Relaxed structures from a DFT study of the reaction SbH3(g) → SbH2* + H* (dissociative adsorption) at two neighbouring atoms of a step's edge (bare Si and bare Si) on otherwise H-covered Si(001)-2×1 with unrebonded SB steps

They can include metastable forms and reference structures, such as a clean host or a free molecule. Learned potentials proposed many of the starting structures, and made any amorphous part.

A slab (H101SbSi204, net moment 2 μB), relaxed in r2SCAN+rVV10 with the first 128 atoms held:
306
Lattice="15.3748 0 0 0 30.7495 0 0 0 25" pbc="T T F"
H 1.922 0.789 6
H 5.766 0.789 6
H 9.609 0.789 6
H 13.453 0.789 6
H 1.922 3.055 6
H 5.766 3.055 6
H 9.609 3.055 6
H 13.453 3.055 6
H 1.922 4.633 6
H 5.766 4.633 6
H 9.609 4.633 6
H 13.453 4.633 6
H 1.922 6.899 6
H 5.766 6.899 6
H 9.609 6.899 6
H 13.453 6.899 6
H 1.922 8.476 6
H 5.766 8.476 6
H 9.609 8.476 6
H 13.453 8.476 6
H 1.922 10.742 6
H 5.766 10.742 6
H 9.609 10.742 6
H 13.453 10.742 6
H 1.922 12.32 6
H 5.766 12.32 6
H 9.609 12.32 6
H 13.453 12.32 6
H 1.922 14.586 6
H 5.766 14.586 6
H 9.609 14.586 6
H 13.453 14.586 6
H 1.922 16.164 6
H 5.766 16.164 6
H 9.609 16.164 6
H 13.453 16.164 6
H 1.922 18.43 6
H 5.766 18.43 6
H 9.609 18.43 6
H 13.453 18.43 6
H 1.922 20.007 6
H 5.766 20.007 6
H 9.609 20.007 6
H 13.453 20.007 6
H 1.922 22.273 6
H 5.766 22.273 6
H 9.609 22.273 6
H 13.453 22.273 6
H 1.922 23.851 6
H 5.766 23.851 6
H 9.609 23.851 6
H 13.453 23.851 6
H 1.922 26.117 6
H 5.766 26.117 6
H 9.609 26.117 6
H 13.453 26.117 6
H 1.922 27.695 6
H 5.766 27.695 6
H 9.609 27.695 6
H 13.453 27.695 6
H 1.922 29.961 6
H 5.766 29.961 6
H 9.609 29.961 6
H 13.453 29.961 6
Si 1.922 1.922 6.968
Si 5.766 1.922 6.968
Si 9.609 1.922 6.968
Si 13.453 1.922 6.968
Si 1.922 5.766 6.968
Si 5.766 5.766 6.968
Si 9.609 5.766 6.968
Si 13.453 5.766 6.968
Si 1.922 9.609 6.968
Si 5.766 9.609 6.968
Si 9.609 9.609 6.968
Si 13.453 9.609 6.968
Si 1.922 13.453 6.968
Si 5.766 13.453 6.968
Si 9.609 13.453 6.968
Si 13.453 13.453 6.968
Si 1.922 17.297 6.968
Si 5.766 17.297 6.968
Si 9.609 17.297 6.968
Si 13.453 17.297 6.968
Si 1.922 21.14 6.968
Si 5.766 21.14 6.968
Si 9.609 21.14 6.968
Si 13.453 21.14 6.968
Si 1.922 24.984 6.968
Si 5.766 24.984 6.968
Si 9.609 24.984 6.968
Si 13.453 24.984 6.968
Si 1.922 28.828 6.968
Si 5.766 28.828 6.968
Si 9.609 28.828 6.968
Si 13.453 28.828 6.968
Si 0 1.922 8.327
Si 3.844 1.922 8.327
Si 7.687 1.922 8.327
Si 11.531 1.922 8.327
Si 0 5.766 8.327
Si 3.844 5.766 8.327
Si 7.687 5.766 8.327
Si 11.531 5.766 8.327
Si 0 9.609 8.327
Si 3.844 9.609 8.327
Si 7.687 9.609 8.327
Si 11.531 9.609 8.327
Si 0 13.453 8.327
Si 3.844 13.453 8.327
Si 7.687 13.453 8.327
Si 11.531 13.453 8.327
Si 0 17.297 8.327
Si 3.844 17.297 8.327
Si 7.687 17.297 8.327
Si 11.531 17.297 8.327
Si 0 21.14 8.327
Si 3.844 21.14 8.327
Si 7.687 21.14 8.327
Si 11.531 21.14 8.327
Si 0 24.984 8.327
Si 3.844 24.984 8.327
Si 7.687 24.984 8.327
Si 11.531 24.984 8.327
Si 0 28.828 8.327
Si 3.844 28.828 8.327
Si 7.687 28.828 8.327
Si 11.531 28.828 8.327
Si 0 0.002 9.624
Si 3.844 0.002 9.624
Si 7.687 0.002 9.624
Si 11.531 0.002 9.624
Si 0 7.686 9.624
Si 3.843 7.686 9.624
Si 7.688 7.686 9.625
Si 11.53 7.686 9.625
Si 0.001 3.844 9.745
Si 3.843 3.844 9.745
Si 7.688 3.844 9.745
Si 11.53 3.844 9.745
Si 3.861 11.513 9.714
Si 7.671 11.514 9.715
Si 11.547 11.513 9.715
Si 15.358 11.513 9.714
Si 3.863 15.372 9.685
Si 7.668 15.371 9.687
Si 11.551 15.371 9.686
Si 15.356 15.372 9.685
Si 3.878 19.218 9.682
Si 7.653 19.218 9.682
Si 11.565 19.218 9.682
Si 15.341 19.218 9.682
Si 3.864 23.065 9.687
Si 7.667 23.065 9.687
Si 11.551 23.065 9.686
Si 15.355 23.065 9.687
Si 3.861 26.923 9.715
Si 7.67 26.923 9.715
Si 11.548 26.923 9.715
Si 15.358 26.923 9.715
Si 1.922 0.021 10.932
Si 5.766 0.006 10.932
Si 9.609 0.021 10.932
Si 13.453 0.006 10.932
Si 1.922 7.667 10.932
Si 5.765 7.681 10.932
Si 9.609 7.669 10.935
Si 13.453 7.681 10.932
Si 1.922 15.328 10.994
Si 9.609 15.326 10.996
Si 1.922 19.218 10.953
Si 9.609 19.216 10.954
Si 1.922 23.109 10.994
Si 9.609 23.108 10.995
Si 1.922 11.443 11.052
Si 9.609 11.443 11.055
Si 5.766 11.519 11.14
Si 13.453 11.519 11.139
Si 5.764 15.389 11.096
Si 13.454 15.389 11.096
Si 5.766 19.218 11.126
Si 13.453 19.218 11.125
Si 5.766 23.051 11.1
Si 13.453 23.051 11.1
Si 5.766 26.919 11.14
Si 13.453 26.919 11.14
Si 1.922 26.994 11.052
Si 9.609 26.993 11.053
Si 1.922 3.844 11.154
Si 5.765 3.843 11.151
Si 9.609 3.844 11.153
Si 13.453 3.843 11.151
Si 1.923 13.383 12.334
Si 9.609 13.38 12.339
Si 1.922 17.287 12.268
Si 9.609 17.284 12.269
Si 9.609 21.149 12.268
Si 1.922 21.15 12.268
Si 1.922 25.054 12.334
Si 9.609 25.053 12.335
Si 1.922 1.831 12.416
Si 5.765 1.825 12.411
Si 9.609 1.831 12.416
Si 13.453 1.825 12.411
Si 1.922 5.856 12.416
Si 5.765 5.862 12.411
Si 9.609 5.856 12.417
Si 13.454 5.862 12.411
Si 1.922 9.488 12.399
Si 5.764 9.503 12.405
Si 9.61 9.49 12.406
Si 13.454 9.503 12.406
Si 1.922 28.949 12.399
Si 5.766 28.935 12.408
Si 9.609 28.949 12.399
Si 13.453 28.935 12.408
Si 5.763 13.486 12.491
Si 13.457 13.485 12.49
Si 5.766 17.294 12.522
Si 13.452 17.294 12.522
Si 5.766 21.142 12.522
Si 13.453 21.142 12.522
Si 5.766 24.955 12.496
Si 13.453 24.955 12.496
Si -0.001 1.21 13.629
Si 3.844 1.21 13.629
Si 7.687 1.21 13.629
Si 11.532 1.21 13.629
Si -0.001 6.477 13.629
Si 3.845 6.477 13.629
Si 7.686 6.476 13.628
Si 11.533 6.476 13.628
Si 0.001 8.889 13.624
Si 3.843 8.889 13.624
Si 7.684 8.887 13.623
Si 11.534 8.887 13.623
Si 0 29.548 13.624
Si 3.843 29.548 13.624
Si 7.688 29.548 13.624
Si 11.531 29.548 13.624
Si 0.071 13.481 13.767
Si 3.774 13.481 13.767
Si 7.752 13.48 13.766
Si 11.468 13.481 13.765
Si 0.111 17.298 13.761
Si 3.733 17.297 13.761
Si 7.799 17.291 13.763
Si 11.42 17.292 13.762
Si 0.111 21.139 13.761
Si 3.733 21.139 13.761
Si 7.798 21.136 13.761
Si 11.42 21.136 13.761
Si 0.071 24.957 13.769
Si 3.773 24.957 13.768
Si 7.758 24.955 13.769
Si 11.46 24.955 13.769
H 0.084 12.263 14.637
H 3.76 12.263 14.638
H 7.751 12.254 14.63
H 11.47 12.252 14.626
H 0.087 26.174 14.64
H 3.756 26.174 14.64
H 7.775 26.171 14.641
H 11.443 26.171 14.641
H 3.847 1.738 15.025
H 7.684 1.738 15.025
H 11.534 1.738 15.025
H 15.371 1.738 15.025
H 3.847 5.949 15.025
H 7.683 5.948 15.025
H 11.536 5.949 15.026
H 15.371 5.949 15.025
H 0.007 9.419 15.019
H 3.837 9.419 15.019
H 7.684 9.417 15.02
H 11.535 9.417 15.02
Si 0.716 15.387 14.996
Si 3.128 15.388 14.996
Si 8.404 15.381 15.004
Si 10.816 15.381 15.003
Si 0.718 19.218 14.979
Si 3.125 19.218 14.979
Si 8.406 19.215 14.979
Si 10.813 19.214 14.979
Si 0.716 23.049 14.996
Si 3.127 23.049 14.996
Si 8.404 23.047 14.996
Si 10.815 23.047 14.996
H 0.008 29.018 15.019
H 3.836 29.018 15.019
H 7.695 29.018 15.019
H 11.523 29.018 15.019
H 0.18 15.405 16.388
H 3.664 15.405 16.389
H 7.862 15.406 16.393
H 11.361 15.409 16.392
H 0.181 19.218 16.372
H 3.662 19.218 16.372
H 7.87 19.217 16.372
H 11.349 19.216 16.372
H 0.18 23.031 16.389
H 3.663 23.031 16.389
H 7.868 23.029 16.389
H 11.351 23.029 16.389
H 9.657 13.136 16.787
Sb 9.582 11.425 16.964
